{"formula": "Mg-doped polar orthorhombic Hf₀.₅Zr₀.₅O₂ (Pca2₁) with Mg on 6.25% of cation sites and charge-compensating vacancies on 3.12% of O sites", "case": "(001)-oriented film, ε = -2% (biaxial), one Hf₁₅Zr₁₅Mg₂O₆₂ special quasirandom structure, monodomain, x1 along the long cell axis, x3 along P referenced to fluorite", "xc": "r2SCAN+rVV10", "remark": "not checked against measurements", "33 component of the piezoelectric stress tensor e [C/m2]": 0.13, "31 component of the piezoelectric stress tensor e [C/m2]": 0.61, "32 component of the piezoelectric stress tensor e [C/m2]": -1.31, "15 component of the piezoelectric stress tensor e [C/m2]": 0.29, "24 component of the piezoelectric stress tensor e [C/m2]": 0.96}
{"formula": "wurtzite BeO containing 25 at.% magnesium relative to total cations", "case": "zero external stress, random alloy modelled by one Be₃₆Mg₁₂O₄₈ SQS, no domain walls", "xc": "HSE06 hybrid DFT", "remark": "not checked against measurements", "33 component of the piezoelectric stress tensor e [C/m2]": 1.24, "31 component of the piezoelectric stress tensor e [C/m2]": -0.53, "15 component of the piezoelectric stress tensor e [C/m2]": -0.18, "clamped-film piezoelectric coefficient e31,f [C/m2]": -0.99}
{"formula": "wurtzite GaN containing 8.33 at.% erbium relative to total cations", "case": "zero external stress, random alloy modelled by one Ga₄₄Er₄N₄₈ SQS, no domain walls", "xc": "GGA-PBEsol", "remark": "not checked against measurements", "33 component of the piezoelectric stress tensor e [C/m2]": 1.04, "31 component of the piezoelectric stress tensor e [C/m2]": -0.48, "15 component of the piezoelectric stress tensor e [C/m2]": -0.29, "clamped-film piezoelectric coefficient e31,f [C/m2]": -0.82}
{"formula": "polar orthorhombic (Pca21) Hf0.5Zr0.5O2 with Ta on 3.12% of the cation sites and N on 1.56% of the anion sites", "case": "stress-free, one quasi-random Zr16Hf15TaO63N cell, single domain, axis 1 the long one and 3 along the polarization as counted from fluorite", "xc": "r2SCAN meta-GGA", "remark": "not checked against measurements", "33 component of the piezoelectric stress tensor e [C/m2]": -1.36, "31 component of the piezoelectric stress tensor e [C/m2]": -2.04, "32 component of the piezoelectric stress tensor e [C/m2]": -1.72, "15 component of the piezoelectric stress tensor e [C/m2]": -0.34, "24 component of the piezoelectric stress tensor e [C/m2]": 0.71}
{"formula": "polar orthorhombic (Pca21) HfO2 with Mg on 3.12% of the cation sites and compensating vacancies on 1.56% of the O sites", "case": "(001) film at -2% biaxial strain, one quasi-random Hf31MgO63 cell, single domain, axis 1 the long one and 3 along the polarization as counted from fluorite", "xc": "DFT-LDA", "remark": "not checked against measurements", "33 component of the piezoelectric stress tensor e [C/m2]": -0.76, "31 component of the piezoelectric stress tensor e [C/m2]": -0.52, "32 component of the piezoelectric stress tensor e [C/m2]": -1.39, "15 component of the piezoelectric stress tensor e [C/m2]": 0.03, "24 component of the piezoelectric stress tensor e [C/m2]": 0.84}
{"formula": "AlN (wurtzite), Si content 6.25% of cation sites, compensating cation vacancies 2.08% of cation sites", "case": "(0001) film, -3% biaxial strain, one Al₄₄Si₃N₄₈ SQS, single-domain", "xc": "GGA-PBEsol", "remark": "not checked against measurements", "33 component of the piezoelectric stress tensor e [C/m2]": 1.09, "31 component of the piezoelectric stress tensor e [C/m2]": -0.78, "15 component of the piezoelectric stress tensor e [C/m2]": -0.57, "clamped-film piezoelectric coefficient e31,f [C/m2]": -1.06}
{"formula": "polar orthorhombic (Pca21) ZrO2", "case": "(111) film at 0% biaxial strain, single domain, axis 1 the long one and 3 along the polarization as counted from fluorite", "xc": "GGA-PBEsol", "remark": "not checked against measurements", "33 component of the piezoelectric stress tensor e [C/m2]": -1.57, "31 component of the piezoelectric stress tensor e [C/m2]": -1.57, "32 component of the piezoelectric stress tensor e [C/m2]": -1.81, "15 component of the piezoelectric stress tensor e [C/m2]": -0.26, "24 component of the piezoelectric stress tensor e [C/m2]": 0.78}
{"formula": "Ga-doped polar orthorhombic Hf₀.₅Zr₀.₅O₂ (Pca2₁) with Ga on 6.25% of cation sites and charge-compensating vacancies on 1.56% of O sites", "case": "(111)-oriented film, ε = +1% (biaxial), one Hf₁₅Zr₁₅Ga₂O₆₃ special quasirandom structure, monodomain, x1 along the long cell axis, x3 along P referenced to fluorite", "xc": "r2SCAN+rVV10", "remark": "not checked against measurements", "33 component of the piezoelectric stress tensor e [C/m2]": -1.22, "31 component of the piezoelectric stress tensor e [C/m2]": -1.90, "32 component of the piezoelectric stress tensor e [C/m2]": -1.62, "15 component of the piezoelectric stress tensor e [C/m2]": -0.30, "24 component of the piezoelectric stress tensor e [C/m2]": 0.84}
{"formula": "wurtzite AlN containing 16.7 at.% boron relative to total cations", "case": "(0001) film, -2% biaxial strain, one Al₄₀B₈N₄₈ SQS, single-domain", "xc": "DFT-LDA", "remark": "not checked against measurements; linear only in small strains; functionals disagree widely", "33 component of the piezoelectric stress tensor e [C/m2]": 0.80}
{"formula": "wurtzite AlN co-doped with Be (16.7% of cation sites) and Zr (16.7% of cation sites)", "case": "zero external stress, random alloy modelled by one Al₃₂Be₈Zr₈N₄₈ SQS, no domain walls", "xc": "HSE06 hybrid DFT", "remark": "not checked against measurements", "33 component of the piezoelectric stress tensor e [C/m2]": 2.45, "31 component of the piezoelectric stress tensor e [C/m2]": -0.48, "15 component of the piezoelectric stress tensor e [C/m2]": -0.12, "clamped-film piezoelectric coefficient e31,f [C/m2]": -1.66}
{"formula": "polar orthorhombic (Pca21) ZrO2 with Sc on 12.5% of the cation sites and compensating vacancies on 3.12% of the O sites", "case": "stress-free, one quasi-random Zr28Sc4O62 cell, single domain, axis 1 the long one and 3 along the polarization as counted from fluorite", "xc": "DFT-LDA", "remark": "not checked against measurements; the polar phase is strongly distorted; functionals disagree widely", "33 component of the piezoelectric stress tensor e [C/m2]": 0.48}
{"formula": "wurtzite GaN co-doped with Li (4.17% of cation sites) and Ti (8.33% of cation sites)", "case": "zero external stress, random alloy modelled by one Ga₄₂Ti₄Li₂N₄₈ SQS, no domain walls", "xc": "r2SCAN+rVV10", "remark": "not checked against measurements", "33 component of the piezoelectric stress tensor e [C/m2]": 0.83, "31 component of the piezoelectric stress tensor e [C/m2]": -0.40, "15 component of the piezoelectric stress tensor e [C/m2]": -0.26, "clamped-film piezoelectric coefficient e31,f [C/m2]": -0.64}
{"formula": "wurtzite AlN with Zr on 18.8% of the cation sites and compensating vacancies on 6.25% of the cation sites", "case": "stress-free, one quasi-random Al36Zr9N48 cell, single domain", "xc": "r2SCAN+rVV10", "remark": "not checked against measurements", "33 component of the piezoelectric stress tensor e [C/m2]": 1.92, "31 component of the piezoelectric stress tensor e [C/m2]": -0.53, "15 component of the piezoelectric stress tensor e [C/m2]": -0.30, "clamped-film piezoelectric coefficient e31,f [C/m2]": -1.38}
{"formula": "wurtzite AlN co-doped with Zn (16.7% of cation sites) and Zr (16.7% of cation sites)", "case": "zero external stress, random alloy modelled by one Al₃₂Zn₈Zr₈N₄₈ SQS, no domain walls", "xc": "r2SCAN+rVV10", "remark": "not checked against measurements", "33 component of the piezoelectric stress tensor e [C/m2]": 2.09, "31 component of the piezoelectric stress tensor e [C/m2]": -0.68, "15 component of the piezoelectric stress tensor e [C/m2]": -0.33, "clamped-film piezoelectric coefficient e31,f [C/m2]": -1.65}
{"formula": "Dy-doped polar orthorhombic Hf₀.₅Zr₀.₅O₂ (Pca2₁) with Dy on 18.8% of cation sites and charge-compensating vacancies on 4.69% of O sites", "case": "zero external stress, one Hf₁₃Zr₁₃Dy₆O₆₁ SQS supercell, one domain, index 1 for the long axis and 3 for the polar axis, pointing along P relative to fluorite", "xc": "DFT-LDA", "remark": "not checked against measurements; the polar phase is strongly distorted; a more distorted form of the stress-free polar phase is lower; functionals disagree widely", "33 component of the piezoelectric stress tensor e [C/m2]": 0.12}
{"formula": "Y-doped wurtzite AlN (8.33% of cations replaced), dopants in full columns along [0001]", "case": "Al₄₄Y₄N₄₈ supercell, cell relaxed to zero stress, no domain walls", "xc": "r2SCAN meta-GGA", "remark": "not checked against measurements", "33 component of the piezoelectric stress tensor e [C/m2]": 1.48, "31 component of the piezoelectric stress tensor e [C/m2]": -0.60, "15 component of the piezoelectric stress tensor e [C/m2]": -0.36, "clamped-film piezoelectric coefficient e31,f [C/m2]": -1.04}
{"formula": "wurtzite ZnO containing 16.7 at.% magnesium relative to total cations", "case": "(0001) film, +2% biaxial strain, one Zn₄₀Mg₈O₄₈ SQS, single-domain", "xc": "DFT-LDA", "remark": "not checked against measurements", "33 component of the piezoelectric stress tensor e [C/m2]": 1.72, "31 component of the piezoelectric stress tensor e [C/m2]": -0.55, "15 component of the piezoelectric stress tensor e [C/m2]": -0.43, "clamped-film piezoelectric coefficient e31,f [C/m2]": -1.64}
{"formula": "wurtzite-type AlN", "case": "(0001) film with εxx = εyy = -1% in the film plane, single domain", "xc": "r2SCAN meta-GGA", "remark": "not checked against measurements", "33 component of the piezoelectric stress tensor e [C/m2]": 1.29, "31 component of the piezoelectric stress tensor e [C/m2]": -0.64, "15 component of the piezoelectric stress tensor e [C/m2]": -0.37, "clamped-film piezoelectric coefficient e31,f [C/m2]": -0.97}
{"formula": "wurtzite GaN containing 8.33 at.% yttrium relative to total cations", "case": "(0001) film, +2% biaxial strain, one Ga₄₄Y₄N₄₈ SQS, single-domain", "xc": "r2SCAN+rVV10", "remark": "not checked against measurements", "33 component of the piezoelectric stress tensor e [C/m2]": 1.41, "31 component of the piezoelectric stress tensor e [C/m2]": -0.33, "15 component of the piezoelectric stress tensor e [C/m2]": -0.20, "clamped-film piezoelectric coefficient e31,f [C/m2]": -0.79}
{"formula": "polar orthorhombic ZrO₂ (Pca2₁) with N on 3.12% of anion sites, charge-compensated by vacancies on 1.56% of O sites", "case": "monodomain (111) film under 0% biaxial epitaxial strain, Zr₃₂O₆₁N₂ cell, long axis along 1, polarization (relative to fluorite) along 3", "xc": "DFT-LDA", "remark": "not checked against measurements", "33 component of the piezoelectric stress tensor e [C/m2]": -1.43, "31 component of the piezoelectric stress tensor e [C/m2]": -0.88, "32 component of the piezoelectric stress tensor e [C/m2]": -1.48, "15 component of the piezoelectric stress tensor e [C/m2]": -0.12, "24 component of the piezoelectric stress tensor e [C/m2]": 0.75}
{"formula": "wurtzite GaN co-doped with Mg (25% of cation sites) and Si (25% of cation sites)", "case": "zero external stress, random alloy modelled by one Ga₂₄Mg₁₂Si₁₂N₄₈ SQS, no domain walls", "xc": "r2SCAN+rVV10", "remark": "not checked against measurements", "33 component of the piezoelectric stress tensor e [C/m2]": 1.09, "31 component of the piezoelectric stress tensor e [C/m2]": -0.45, "15 component of the piezoelectric stress tensor e [C/m2]": -0.28, "clamped-film piezoelectric coefficient e31,f [C/m2]": -0.76}
{"formula": "wurtzite AlN co-doped with Zn (4.17% of cation sites) and Ta (2.08% of cation sites)", "case": "zero external stress, random alloy modelled by one Al₄₅Zn₂TaN₄₈ SQS, no domain walls", "xc": "DFT-LDA", "remark": "not checked against measurements", "33 component of the piezoelectric stress tensor e [C/m2]": 1.70, "31 component of the piezoelectric stress tensor e [C/m2]": -0.66, "15 component of the piezoelectric stress tensor e [C/m2]": -0.36, "clamped-film piezoelectric coefficient e31,f [C/m2]": -1.22}
{"formula": "wurtzite AlN containing 12.5 at.% scandium relative to total cations", "case": "zero external stress, random alloy modelled by one Al₄₂Sc₆N₄₈ SQS, no domain walls", "xc": "DFT-LDA", "33 component of the piezoelectric stress tensor e [C/m2]": 2.01, "31 component of the piezoelectric stress tensor e [C/m2]": -0.72, "15 component of the piezoelectric stress tensor e [C/m2]": -0.33, "clamped-film piezoelectric coefficient e31,f [C/m2]": -1.60}
{"formula": "polar orthorhombic (Pca21) ZrO₂ with Lu on 12.5% of the cation sites and Nb on 12.5% of the cation sites", "case": "zero external stress, one Zr₂₄Lu₄Nb₄O₆₄ SQS supercell, one domain, index 1 for the long axis and 3 for the polar axis, pointing along P relative to fluorite", "xc": "r2SCAN+rVV10", "remark": "not checked against measurements", "33 component of the piezoelectric stress tensor e [C/m2]": -1.78, "31 component of the piezoelectric stress tensor e [C/m2]": -2.17, "32 component of the piezoelectric stress tensor e [C/m2]": -2.05, "15 component of the piezoelectric stress tensor e [C/m2]": -0.33, "24 component of the piezoelectric stress tensor e [C/m2]": 0.81}
{"formula": "Sr-doped polar orthorhombic HfO₂ (Pca2₁) with Sr on 3.12% of cation sites and charge-compensating vacancies on 1.56% of O sites", "case": "(001)-oriented film, ε = +1% (biaxial), one Hf₃₁SrO₆₃ special quasirandom structure, monodomain, x1 along the long cell axis, x3 along P referenced to fluorite", "xc": "GGA-PBEsol", "remark": "not checked against measurements", "33 component of the piezoelectric stress tensor e [C/m2]": -1.61, "31 component of the piezoelectric stress tensor e [C/m2]": -2.00, "32 component of the piezoelectric stress tensor e [C/m2]": -1.60, "15 component of the piezoelectric stress tensor e [C/m2]": -0.38, "24 component of the piezoelectric stress tensor e [C/m2]": 0.51}
{"formula": "wurtzite AlN co-doped with Ca (12.5% of cation sites) and Sn (12.5% of cation sites)", "case": "zero external stress, random alloy modelled by one Al₃₆Ca₆Sn₆N₄₈ SQS, no domain walls", "xc": "DFT-LDA", "remark": "not checked against measurements", "33 component of the piezoelectric stress tensor e [C/m2]": 1.64, "31 component of the piezoelectric stress tensor e [C/m2]": -0.67, "15 component of the piezoelectric stress tensor e [C/m2]": -0.40, "clamped-film piezoelectric coefficient e31,f [C/m2]": -1.33}
{"formula": "wurtzite GaN with Ca on 8.33% of the cation sites and Sn on 8.33% of the cation sites", "case": "stress-free, one quasi-random Ga40Ca4Sn4N48 cell, single domain", "xc": "HSE06 hybrid DFT", "remark": "not checked against measurements", "33 component of the piezoelectric stress tensor e [C/m2]": 1.01, "31 component of the piezoelectric stress tensor e [C/m2]": -0.44, "15 component of the piezoelectric stress tensor e [C/m2]": -0.33, "clamped-film piezoelectric coefficient e31,f [C/m2]": -0.76}
{"formula": "Be-doped polar orthorhombic ZrO₂ (Pca2₁) with Be on 3.12% of cation sites and charge-compensating vacancies on 1.56% of O sites", "case": "(001)-oriented film, ε = 0% (biaxial), one Zr₃₁BeO₆₃ special quasirandom structure, monodomain, x1 along the long cell axis, x3 along P referenced to fluorite", "xc": "DFT-LDA", "remark": "not checked against measurements", "33 component of the piezoelectric stress tensor e [C/m2]": -2.05, "31 component of the piezoelectric stress tensor e [C/m2]": -0.99, "32 component of the piezoelectric stress tensor e [C/m2]": -1.75, "15 component of the piezoelectric stress tensor e [C/m2]": 0.05, "24 component of the piezoelectric stress tensor e [C/m2]": 0.77}
{"formula": "polar orthorhombic (Pca21) ZrO₂ with Gd on 12.5% of the cation sites and Nb on 12.5% of the cation sites", "case": "zero external stress, one Zr₂₄Gd₄Nb₄O₆₄ SQS supercell, one domain, index 1 for the long axis and 3 for the polar axis, pointing along P relative to fluorite", "xc": "r2SCAN meta-GGA", "remark": "not checked against measurements", "33 component of the piezoelectric stress tensor e [C/m2]": -2.72, "31 component of the piezoelectric stress tensor e [C/m2]": -3.63, "32 component of the piezoelectric stress tensor e [C/m2]": -2.90, "15 component of the piezoelectric stress tensor e [C/m2]": -0.47, "24 component of the piezoelectric stress tensor e [C/m2]": 0.84}
{"formula": "wurtzite GaN co-doped with Li (12.5% of cation sites) and Hf (25% of cation sites)", "case": "zero external stress, random alloy modelled by one Ga₃₀Hf₁₂Li₆N₄₈ SQS, no domain walls", "xc": "HSE06 hybrid DFT", "remark": "not checked against measurements", "33 component of the piezoelectric stress tensor e [C/m2]": 2.69, "31 component of the piezoelectric stress tensor e [C/m2]": -0.48, "15 component of the piezoelectric stress tensor e [C/m2]": -0.17, "clamped-film piezoelectric coefficient e31,f [C/m2]": -2.30}
{"formula": "polar orthorhombic (Pca21) ZrO2 with Ba on 3.12% of the cation sites and compensating vacancies on 1.56% of the O sites", "case": "(111) film at -1% biaxial strain, one quasi-random Zr31BaO63 cell, single domain, axis 1 the long one and 3 along the polarization as counted from fluorite", "xc": "r2SCAN meta-GGA", "remark": "not checked against measurements", "33 component of the piezoelectric stress tensor e [C/m2]": -1.66, "31 component of the piezoelectric stress tensor e [C/m2]": -1.64, "32 component of the piezoelectric stress tensor e [C/m2]": -2.11, "15 component of the piezoelectric stress tensor e [C/m2]": -0.26, "24 component of the piezoelectric stress tensor e [C/m2]": 0.66}
{"formula": "wurtzite AlN containing 33.3 at.% neodymium relative to total cations", "case": "zero external stress, random alloy modelled by one Al₃₂Nd₁₆N₄₈ SQS, no domain walls", "xc": "r2SCAN+rVV10", "remark": "not checked against measurements", "33 component of the piezoelectric stress tensor e [C/m2]": 1.46, "31 component of the piezoelectric stress tensor e [C/m2]": -0.80, "15 component of the piezoelectric stress tensor e [C/m2]": -0.63, "clamped-film piezoelectric coefficient e31,f [C/m2]": -1.46}